When the reaction Ti(NMe2)4 → Ti(NMe2)3* + NMe2* (dissociative adsorption) on bare β-Si3N4(0001) (cell area 1.50 nm²) is calculated with r²SCAN+rVV10, the TS bond length of the new Ti-N bond is 1.99 Å, the TS bond length of the new N-Si bond is 1.75 Å and the TS bond length of the scissile Ti-N bond is 3.50 Å.